Simulation summary

Crystal & Space group & Case & Theory & Remark & Result \\
\hline
Sc2As & P4/nmm & (001) surface, 22.3 Å film & DFT-PBEsol & - & density of states within about 0.2 eV of the Fermi energy 0.879 states/eV per atom \\
VTe4 & P4/nbm & - & DFT (LDA) & - & density of states within about 0.2 eV of the Fermi energy 0.243 states/eV per atom; DOS spin polarization near EF 10.66 %; highest spin moment of any atom 1.715 μB \\
ZrTa2Al4 & I4/mmm & - & EAM (force field) & - & atomic volume 18.3 A^3/atom \\
triclinic As₄SO₃ & P1, No. 1 & - & HSE06+D3(BJ) & - & atomic volume 17.8 A^3/atom \\
CaSc2Pt3 & P4/mmm & Sr substituting for Ca, 1 in 4 & DFT-PBEsol & - & substitution energy 0.46 eV \\
1T-HfSe₂ & - & Mn_Hf defect, substituted fraction x = 1/9 & sX-LDA & doubtful: the run may have ended in a false, metastable or unconverged electronic or spin state & computed E_gap (HOMO-LUMO) 0.000 eV; total magnetization of the cell 1 μB; highest spin moment of any atom 2.458 μB \\
Heusler DyPd₂In(1 1 0) & - & 4.7 Å thick film & GAM & - & DOS spin polarization near EF -86.11 %; highest spin moment of any atom 4.314 μB \\
Pt4CuGa & C2/m & (100) surface, 11.0 Å film & hybrid DFT (HSE06) & - & work function 5.64 eV \\
tetragonal Ni₆SnSe₂(1 0 0) & I4mm, No. 107 & 3.6 Å thick film & r2SCAN+rVV10 & - & density of states within about 0.2 eV of the Fermi energy 1.119 states/eV per atom \\
orthorhombic SrPtH₄(0 0 1) & Immm, No. 71 & 3.5 Å thick film & DFT-PBEsol & - & CBM depth below vacuum 4.18 eV \\
Sc2MoGa5 & I4mm & (100) surface, 9.2 Å film & hybrid DFT (HSE06) & - & work function 4.40 eV \\
K2AuAgO4 & Amm2 & neutral Au vacancy, 32-atom cell & PBEsol+D3(BJ) & - & total magnetization of the cell 2.97 μB; highest spin moment of any atom 0.486 μB \\
Ca2Pt7GaP3 & I-4m2 & neutral O interstitial, 26-atom cell & WC & - & density of states within about 0.4 eV of the Fermi energy 0.343 states/eV per atom \\
triclinic Hf₆Ir₅Rh & P-1, No. 2 & - & optB88-vdW & - & density of states within about 0.4 eV of the Fermi energy 0.471 states/eV per atom \\
PdCrO4 & Cmmm & - & DFT-PBEsol & - & frequency of the lowest Γ-point optical mode (negative values denote imaginary frequencies) 112.1 cm^-1 \\
Co2PtNi3Al6 & - & (100) film, about 12 Å thick ({102} on the underlying tetragonal axes), with Cu for the outermost Co & DFT (r2SCAN) & - & density of states within about 0.2 eV of the Fermi energy 0.375 states/eV per atom; DOS spin polarization near EF -3.43 %; highest spin moment of any atom 0.963 μB \\
orthorhombic V₂TiMoO₈(1 0 0) & Cmm2, No. 35 & 9.7 Å thick film & hybrid DFT (HSE06) & doubtful & CBM depth below vacuum 6.27 eV \\
rhombohedral Sc₄Ag₂InAl & R-3m, No. 166 & neutral Ag_Sc defect (next to 4 Ag, 3 Al, 1 In and 6 Sc), 32-atom cell, μi = μi(pure element) & r2SCAN+SOC & doubtful: it includes the strain energy of another functional's geometry & E_f 1.00 eV \\
Mo₄Te₅Se₂S & - & nanosheet & hybrid DFT (HSE06) & doubtful & CBM depth below vacuum 3.61 eV \\
rhombohedral Pt₄Ag & R-3m, No. 166 & neutral v_Pt defect (next to 3 Ag and 9 Pt), supercell of 35 atoms, under silver-rich conditions & hybrid DFT (HSE06) & doubtful: it includes the strain energy of another functional's geometry & E_f 1.27 eV \\
hexagonal TaNbC₂ & P-6m2, No. 187 & Cr_Nb defect, substituted fraction x = 1/8 & hybrid DFT (HSE06) & doubtful & total magnetization of the cell 3.632 μB \\
tetragonal Sr₃Ca₄ & I4/mmm, No. 139 & - & DFT (r2SCAN) & - & atomic volume 48.6 A^3/atom \\
orthorhombic CoPt₃Ni₃(0 1 0) & Imm2, No. 44 & 9.0 Å thick film & SevenNet-0 (machine-learned potential) & - & E_surf 1.78 J/m² \\
rhombohedral Ba₄N₂HBr & R-3m, No. 166 & neutral v_Ba defect (3-fold site), 32-atom cell, μi = μi(pure element) & DFT-PBEsol & - & E_f 4.01 eV \\
orthorhombic Rb₂MnSe₂ & Ibam, No. 72 & - & BEEF-vdW & not the ground state & highest spin moment of any atom 4.269 μB \\
orthorhombic KInS(0 0 1) & Cmcm, No. 63 & 6.0 Å thick film & HISS & - & computed Eg^dir 2.296 eV \\
orthorhombic Y₆PdNi & Pmc2₁, No. 26 & Ti_Y defect (site 2 of 4), substituted fraction x = 1/24 & DFT (r2SCAN) & doubtful: the moment doesn't fit the electron count, so bands are partly filled on this k-mesh & total magnetization of the cell 6.559 μB; highest spin moment of any atom 1.374 μB \\
orthorhombic K₃NbSe₂Te₂(1 1 0) & Fmm2, No. 42 & 12.1 Å thick film & r2SCAN+D3(BJ) & - & CBM depth below vacuum 3.71 eV \\
tetragonal La₂ScGe₂(1 0 0) & P4/mbm, No. 127 & 7.5 Å thick film & BEEF-vdW & doubtful: it includes the strain energy of another functional's geometry & E_surf 1.25 J/m² \\
Cd3S2Se & Pmn21 & Al substituting for Cd (next to 4 S), 1 in 12 & hybrid DFT (HSE06) & - & computed max. energy gap near EF 1.347 eV; computed E_gap (HOMO-LUMO) 0.000 eV \\
VNbO4 & Cmm2 & (010) surface, 10.0 Å film & DFT (r2SCAN) & - & E_surf 0.73 J/m² \\
TbRuGa3 & Pm-3m & neutral Ru vacancy, 30-atom cell, from the pure elements & DFT (r2SCAN) & doubtful: it includes the strain energy of another functional's geometry & E_f 2.31 eV \\